- tetragonal CrAuAl2 [P4/mmm]: DFT (r2SCAN) bulk modulus 123 GPa
- orthorhombic Na7O2(PO4) [Ibam]: DFT (r2SCAN) volume 13.7 Å³/atom
- monoclinic Eu2Te4O11 [C2/c]: hybrid DFT (HSE06) theoretical least direct gap 2.62 eV
- tetragonal ScNb4Ru5 [P4/mmm]: DFT (r2SCAN) nearest neighbours (Nb–Ru) 2.70 Å, nearest neighbours (Sc–Ru) 2.80 Å
- Ca2Cu4GeSi3 [P-4m2]: DFT (r2SCAN) mean Bader charge (Ca) 1.39 e, mean Bader charge (Cu) -0.40 e, mean Bader charge (Ge) -0.25 e, mean Bader charge (Si) -0.32 e
- orthorhombic ordered ScMg0.5Zn2.5 [Amm2]: DFT (r2SCAN) mean Bader charge (Sc) 1.44 e, mean Bader charge (Mg) 1.47 e, mean Bader charge (Zn) -0.87 e
- monoclinic ordered VGa0.25Al0.75 [C2/m]: DFT (r2SCAN) shear modulus 77.6 GPa, Young's modulus 189 GPa, Poisson ratio 0.22, density 5.10 g/cm³, hydrostatic bulk modulus 109 GPa, universal anisotropy index 1.9
- monoclinic Zn2Ti3O8 [C2/m]: DFT (r2SCAN) field gradient Vzz (Zn) 3.75 ×10²¹ V/m², field gradient's asymmetry (Zn) 0.20, quadrupole coupling size (Zn) 11.1 MHz, highest NQR line (Zn) 3.29 MHz
- La6Sb2As3Se [C2/m]: r2SCAN+rVV10 formation energy -1.82 eV/atom
- LaMgZnGa2 [I-4m2]: DFT (r2SCAN) electrons per atom (filled shells, Ga 4s) 1.3, band centre from the Fermi level (filled shells, Ga 4s) -6.51 eV, electrons per atom (filled shells, Ga 4p) 2.8, band centre from the Fermi level (filled shells, Ga 4p) -2.21 eV
- orthorhombic Zr4GeC2 [Cmcm]: DFT (r2SCAN) reflectance (450 nm) 44 %, reflectance (550 nm) 45 %, reflectance (633 nm) 43 %, reflectance (650 nm) 43 %
- orthorhombic GeSb2Te4 (GST-124) [Pbam]: r2SCAN+rVV10 shifted to the HSE06 gap refractive index at 589 nm (along a) 4.53, refractive index at 589 nm (along b) 4.46, refractive index at 589 nm (along c) 4.65 [observed: GeSb2Te4 (rock salt, Fm-3m): refractive index = 3.6 (film, at 650 nm)]
- PbYCuO3 [Cmcm]: DFT (r2SCAN) electron mass (along a) 0.39 m_e, electron mass (along b) 0.85 m_e, electron mass (along c) 6.8 m_e
- tetragonal Ag2CuSnTe4 [I-42m]: r2SCAN+rVV10 (remark: metallic, and in good metals electrons carry most of the heat) bulk over shear modulus 4.14, longitudinal sound speed 3.27 km/s, transverse sound speed 1.40 km/s, mean sound speed 1.58 km/s, Debye temperature 151 K, minimum lattice thermal conductivity 0.35 W/(m K)
- orthorhombic C3H5CdNO2S [P2_12_12_1]: r2SCAN+rVV10 electron effective mass 1.10 m_e
- tetragonal Sc5Ni2Pt [I4/mcm]: DFT (r2SCAN) elastic constant (C11) 130 GPa, elastic constant (C12) 92.8 GPa, elastic constant (C13) 74.1 GPa, elastic constant (C33) 111 GPa, elastic constant (C44) 8.6 GPa, elastic constant (C66) 13.0 GPa
- RbPtF6 [P-1]: DFT (r2SCAN) mean Bader charge (Rb) 0.94 e, mean Bader charge (Pt) 2.31 e, mean Bader charge (F) -0.54 e
- tetragonal Cu2ZnHfS4 [I-42m]: DFT (r2SCAN) r2SCAN gap without the coupling 1.47 eV
- rhombohedral SrMg2Al9 [R-3m]: DFT (r2SCAN) resistivity times mean free path along worst axis 12.2 ×10⁻¹⁶ Ω m²
- triclinic CsIn2ZrCl8 [P-1]: r2SCAN+rVV10 formation energy -1.79 eV/atom
- monoclinic CsKSiSe3 [C2/m]: r2SCAN+rVV10 electrons per atom (filled shells, Cs 5p) 6.0, band centre from the valence band top (filled shells, Cs 5p) -7.72 eV, electrons per atom (filled shells, K 3p) 6.0, band centre from the valence band top (filled shells, K 3p) -13.22 eV, electrons per atom (filled shells, Si 3p) 2.3, electrons per atom (filled shells, Se 4p) 4.8
- tetragonal RhPdIn2 [P4/mmm]: DFT (r2SCAN) interband ε2 (0.5 eV) 44, interband ε2 (0.75 eV) 27, interband ε2 (1 eV) 12, interband ε2 (1.25 eV) 8.2, interband ε2 (1.5 eV) 7.7, interband ε2 (2 eV) 8.7
- Ca2TaWN5 [Cmc21]: DFT (r2SCAN) mean Bader basin volume (Ca) 12.0 Å³, mean Bader basin volume (Ta) 10.7 Å³, mean Bader basin volume (W) 10.9 Å³, mean Bader basin volume (N) 15.0 Å³
- monoclinic Y11Ni4Ge6 [C2/m]: DFT (r2SCAN) electrons per atom (filled shells, Y 4d) 2.0, band centre from the Fermi level (filled shells, Y 4d) -1.90 eV, electrons per atom (filled shells, Ni 3d) 8.8, band centre from the Fermi level (filled shells, Ni 3d) -1.92 eV, electrons per atom (filled shells, Ge 4s) 1.4, band centre from the Fermi level (filled shells, Ge 4s) -8.42 eV
- hexagonal ScFe6Si6 [P6/mmm]: DFT (r2SCAN) largest spin moment within a sphere 2.24 μB, best other order less best altermagnet -276 meV per magnetic atom
- zeolite SSZ-24 (silicon(IV) oxide): DFT (r2SCAN) electron mass (in the ab plane) 0.71 m_e, electron mass (along c) 0.59 m_e [observed: SiO2 (amorphous): electron mass = 0.5 m_e (film, tunnelling effective mass, thermally grown thin oxide, Fowler-Nordheim tunnelling)]
- orthorhombic Ba7Ge6 [Pnma]: DFT (r2SCAN) nearest neighbours (Ge–Ge) 2.51 Å, nearest neighbours (Ba–Ge) 3.28 Å
- orthorhombic SrSn3Sb4 [Pnma]: r2SCAN+rVV10 volume 32.1 Å³/atom
- monoclinic NaCuAlF6 [C2/c]: r2SCAN+U quadrupole coupling size (Cu) 160 MHz, highest NQR line (Cu) 80.3 MHz, field gradient Vzz (Al) -0.68 ×10²¹ V/m², field gradient's asymmetry (Al) 0.44, quadrupole coupling size (Al) 2.40 MHz, highest NQR line (Al) 0.697 MHz
- Y4Fe3B6 [C2/m]: DFT (r2SCAN) resistivity times mean free path along worst axis 67.2 ×10⁻¹⁶ Ω m²
- monoclinic Mg2Pd2Pt3 [C2/m]: DFT (r2SCAN) elastic constant (C11) 247 GPa, elastic constant (C12) 131 GPa, elastic constant (C13) 110 GPa, elastic constant (C22) 219 GPa, elastic constant (C23) 136 GPa, elastic constant (C33) 258 GPa
- tetragonal CeAcB12 [P4/mmm]: DFT (r2SCAN) volume 10.4 Å³/atom